Simulation summary

At the GGA-PBEsol level, HfZrH4 (hafnium zirconium hydride) (P4/mmm) shows a density of states within about 0.4 eV of the Fermi level of 0.205 states/eV per atom, a highest zone-centre vibration of the computed cell of 1354 cm⁻¹ and an energy of mixing from ZrH2 and HfH2 in the I4/mmm structure of -1.555 meV/atom.
According to HSE, CuPdAu7 (P312) has a volume of 16.7 Å³ per atom.
According to r²SCAN, Sr2ScNbO6 (strontium scandium niobium oxide) (C2/m) (+2.4% shear strain between [001] and [010]) has an energy relative to the unstrained cell of 0.917 meV/atom and a shear stress of 1.087 GPa.
According to HSE, Ru2SiGe3 (P3m1) (on the lattice of Sn2SiGe3) (remark: doubtful: a control may not isolate what it is meant to, or may not be quite as described) has a density of states within about 0.2 eV of the Fermi level of 0.376 states/eV per atom.
At the DFT-LDA level, Ga3BP4 (Pmm2) shows a computed band gap of 0.73 eV.
At the GGA-PBEsol level, Sc2YAl2N5 (scandium yttrium aluminum nitride) (R3m) (+3% biaxial strain in the (0001) plane, other dimensions held) shows an energy relative to the unstrained cell of 29.66 meV/atom and a mean in-plane stress, positive in tension of 13.98 GPa.
According to HSE, BaYNO (P4/mmm) has a formation energy of -1.86 eV per atom.
According to PET-OMat-S (machine-learned potential), FeCo5Te6 (iron cobalt telluride) (R-3) has a volume of 17.4 Å³ per atom.
At the SevenNet-l3i5+D3(BJ) (machine-learned potential) level, Zn2SiO4 (Imma) shows a formation energy of -1.95 eV per atom. Experiment gives Zn2SiO4 (willemite, R-3) a formation enthalpy of -1584 kJ/mol (298 K).
At the GFN1-xTB (tight binding) level, GaAl2As3 (gallium aluminum arsenide) (C222_1) shows a volume of 22.4 Å³ per atom.
At the GGA-PBEsol level, intermetallic TaMoIr10 (C2/m) shows a density of states within about 0.4 eV of the Fermi level of 0.674 states/eV per atom.
According to MACE-MPA-0 (machine-learned potential), AgBGeO4 (I-4) has a shear modulus (Hill average) of 35.49 GPa, a Young's modulus (Hill average) of 96.06 GPa, an elastic constant C11 of 178.8 GPa, an elastic constant C12 of 77.30 GPa, an elastic constant C13 of 87.58 GPa and an elastic constant C33 of 129.1 GPa.
At the GFN1-xTB (tight binding) level, Sn6SiC (P3m1) (remark: without LO-TO splitting) shows a highest zone-center phonon of 534 cm⁻¹.
At the DFT-LDA level, LaRu2Si2N (I4/mmm) shows a density of states within about 0.2 eV of the Fermi level of 0.293 states/eV per atom.
According to GGA-PBEsol, Hg7S3Te4 (Imm2) has a bulk modulus of 47 GPa.
At the GFN1-xTB (tight binding) level, Ge2Si3C2 (R3m) shows a density of states within about 0.4 eV of the Fermi level of 0.134 states/eV per atom.